DFT results

ωB97M-V//ωB97X-D3(BJ) gives the reactant complex (RC) for the ligand-exchange reaction TaH3Cl2 + AlH3 → TaH4Cl + AlH2Cl in the gas phase (multiplicity = 1) (remark: not checked against measurements) a relative enthalpy at 298 K (vs. separated reactants) of -142.1 kJ/mol.
ωB97M-V//ωB97X-D3(BJ) predicts that the reactant complex (RC) for the ligand-exchange reaction PtF6 + In(CH3)3 → Pt(CH3)F5 + In(CH3)2F in the gas phase (on the triplet surface) (remark: not checked against measurements; strong spin-orbit coupling is left out) has a relative enthalpy at 298 K (vs. separated reactants) of -433.7 kJ/mol.
ωB97M-V//ωB97X-D3(BJ) predicts that the reactant complex of the gas-phase protolysis MoH2(EtCp)2 + CH3OH → MoH2(CH3O)(EtCp) + EtCpH (singlet; EtCpH: 1-ethylcyclopentadiene) (remark: not checked against measurements) has a relative enthalpy at 298 K (vs. separated reactants) of -30.0 kJ/mol.
ωB97M-V//ωB97X-D3(BJ) predicts that the reactant complex of the gas-phase oxidative addition Ru(CH3)Cp(CO) + CH3CH2I → Ru(C2H5)(CH3)CpI(CO) (multiplicity = 1) (remark: not checked against measurements) has a relative enthalpy at 298 K (vs. separated reactants) of -89.8 kJ/mol.
ωB97M-V//ωB97X-D3(BJ) predicts that the pre-reactive complex of the abstraction NiCl2 + GeH3 → NiCl + GeH3Cl in the gas phase (doublet state) (remark: not checked against measurements) has a relative enthalpy at 298 K (vs. separated reactants) of -149.0 kJ/mol.
ωB97M-V//ωB97X-D3(BJ) gives the product complex of the gas-phase ligand exchange Cu(P(CH3)3)(acac) + Al(CH3)3 → Cu(P(CH3)3)(CH3) + Al(acac)(CH3)2 (singlet; acac: acetylacetonate) (remark: not checked against measurements) a relative enthalpy at 298 K (vs. separated reactants) of -148.6 kJ/mol.
PBE0-D3(BJ)//ωB97X-D3(BJ) gives the reactant complex of the gas-phase oxidative addition Ir(hfac)(CO) + HI → IrH(hfac)I(CO) (singlet; hfac: hexafluoroacetylacetonate) (remark: not checked against measurements) a relative enthalpy at 298 K (vs. separated reactants) of -138.3 kJ/mol.
r2SCAN-D4//ωB97X-D3(BJ) gives an intermediate of the gas-phase protolysis Ta(OH)3I2 + H2O → Ta(OH)4I + HI (singlet, whose only reacting bonds are the old H-O and the new Ta-O) (remark: not checked against measurements) a relative enthalpy at 298 K (vs. separated reactants) of -31.4 kJ/mol.
PW6B95-D3(BJ)//ωB97X-D3(BJ) predicts that the reactant complex (RC) for the ligand-exchange reaction Al(CH3)2Cl + SnCl4 → Al(CH3)Cl2 + Sn(CH3)Cl3 in the gas phase (multiplicity = 1) (remark: not checked against measurements) has a relative enthalpy at 298 K (vs. separated reactants) of -40.4 kJ/mol.
ωB97M-V//ωB97X-D3(BJ) gives the pre-reactive complex of the abstraction IrCl(CO)3 + CH3 → Ir(CO)3 + CH3Cl in the gas phase (doublet state) (remark: not checked against measurements; strong spin-orbit coupling is left out) a relative enthalpy at 298 K (vs. separated reactants) of -78.5 kJ/mol.
r2SCAN-D4//ωB97X-D3(BJ) gives the product complex of the gas-phase protolysis Ir(CH2CHCHCH2)Cp + CH3OH → Ir(CH2CHCHCH2)(CH3O) + CpH (multiplicity = 1) (remark: not checked against measurements) a relative enthalpy at 298 K (vs. separated reactants) of 51.8 kJ/mol.
PW6B95-D3(BJ)//ωB97X-D3(BJ) predicts that the product complex of the gas-phase abstraction Pt(CH3)2(cod) + O → Pt(CH2)(CH3)(cod) + OH (triplet; cod: 1,5-cyclooctadiene) (remark: not checked against measurements) has a relative enthalpy at 298 K (vs. separated reactants) of -89.4 kJ/mol.
r2SCAN-D4//ωB97X-D3(BJ) predicts that the TiCl4···CH3CH2OH precursor complex on the gas-phase protolysis pathway to Ti(CH3CH2O)Cl3 + HCl (multiplicity = 1) (remark: not checked against measurements) has a relative enthalpy at 298 K (vs. separated reactants) of -50.0 kJ/mol.
PBE0-D3(BJ)//ωB97X-D3(BJ) gives the Mo(OH)3Cl···H2O precursor complex on the gas-phase protolysis pathway to Mo(OH)4 + HCl (on the triplet surface) (remark: not checked against measurements) a relative enthalpy at 298 K (vs. separated reactants) of -51.6 kJ/mol.
ωB97M-V//ωB97X-D3(BJ) gives the reactant complex of the gas-phase reaction CoCp(CO)2 + Si(OH)(OSiH3)3 → Co(OH)(CO)2 + Si(OSiH3)3(cyclo[CHCHCHCHCH]) (singlet; second reactant: a molecular model of a lone silanol; surface modeled: silica) (remark: not checked against measurements) a relative enthalpy at 298 K (vs. separated reactants) of -33.4 kJ/mol.
PW6B95-D3(BJ)//ωB97X-D3(BJ) gives the reactant complex of the gas-phase ligand exchange Ta(CH3)3Cl2 + SiCl(CH3)3 → Ta(CH3)2Cl3 + Si(CH3)4 (singlet) (remark: not checked against measurements) a relative enthalpy at 298 K (vs. separated reactants) of -16.4 kJ/mol.
PBE0-D3(BJ)//ωB97X-D3(BJ) predicts that an intermediate of the gas-phase protolysis Ti(N(CH3)2)2Cl2 + N2H4 → Ti(N(CH3)2)2(NH2NH)Cl + HCl (singlet state, with the old H-N and the new Ti-N as its only reacting bonds) (remark: not checked against measurements) has a relative enthalpy at 298 K (vs. separated reactants) of -9.2 kJ/mol.
PW6B95-D3(BJ)//ωB97X-D3(BJ) gives an intermediate in the gas-phase exchange of ligands between IrHF5 and AlH3 to give IrH2F4 and AlH2F (S = 3/2, reacting bonds limited to Ir-F (old) and Al-F (new)) (remark: not checked against measurements; strong spin-orbit coupling is left out) a relative enthalpy at 298 K (vs. separated reactants) of -282.2 kJ/mol.
r2SCAN-D4//ωB97X-D3(BJ) predicts that the reactant complex (RC) for the ligand-exchange reaction RhH2Cl + BH3 → RhH3 + BH2Cl in the gas phase (multiplicity = 1) (remark: not checked against measurements) has a relative enthalpy at 298 K (vs. separated reactants) of -196.5 kJ/mol.
ωB97M-V//ωB97X-D3(BJ) predicts that the reactant complex of the gas-phase protolysis RuF5 + HCOOH → Ru(HCOO)F4 + HF (quartet) (remark: not checked against measurements) has a relative enthalpy at 298 K (vs. separated reactants) of -169.7 kJ/mol.
r2SCAN-D4//ωB97X-D3(BJ) predicts that an intermediate of the gas-phase ligand exchange Ti(N(CH3)2)2Cl2 + BH3 → TiH(N(CH3)2)2Cl + BH2Cl (singlet state, old and new bonds both present) (remark: not checked against measurements) has a relative enthalpy at 298 K (vs. separated reactants) of -67.0 kJ/mol.
ωB97M-V//ωB97X-D3(BJ) predicts that the Nb(OH)3Cl2···H2O precursor complex on the gas-phase protolysis pathway to Nb(OH)4Cl + HCl (multiplicity = 1) (remark: not checked against measurements) has a relative enthalpy at 298 K (vs. separated reactants) of -59.8 kJ/mol.
r2SCAN-D4//ωB97X-D3(BJ) predicts that an oxidative-addition intermediate in the homogeneous gas reaction between RuCl2(CO)2 and N2H4 that produces Ru(NH2)2Cl2(CO)2 (singlet state, old and new bonds both present) (remark: not checked against measurements) has a relative enthalpy at 298 K (vs. separated reactants) of -192.1 kJ/mol.
PBE0-D3(BJ)//ωB97X-D3(BJ) gives an intermediate of the gas-phase ligand exchange WH3Cl2 + AlH3 → WH4Cl + AlH2Cl (doublet, with both the old and the new bonds) (remark: not checked against measurements; strong spin-orbit coupling is left out) a relative enthalpy at 298 K (vs. separated reactants) of -149.6 kJ/mol.